Computed values

RhMn₅ (space group P6̄2m), (101̄0) surface plane, 7.5 Å film by DFT (PBEsol) (remark: doubtful) → density of electronic states g(E) within roughly 0.2 eV on either side of the Fermi level 0.964 states/eV per atom, spin polarization near EF 5.93 %, maximum site-projected spin moment 3.655 μB
Ti2Rh3Cu, (10-10) film, about 7 Å thick ({211} on the underlying cubic axes), with Mn for the outermost Cu by HSEsol → density of electronic states g(E) within roughly 0.2 eV on either side of the Fermi level 0.422 states/eV per atom, spin polarization near EF 7.71 %, maximum site-projected spin moment 4.417 μB
Au₂Nb (space group P6/mmm), (112̄0) surface plane, 9.2 Å film by hybrid DFT (HSE06) → density of electronic states g(E) within roughly 0.2 eV on either side of the Fermi level 0.753 states/eV per atom
La2AlSi (space group Amm2), (010) surface, 9.0 Å film by DFT (r2SCAN) → density of electronic states g(E) within roughly 0.2 eV on either side of the Fermi level 0.968 states/eV per atom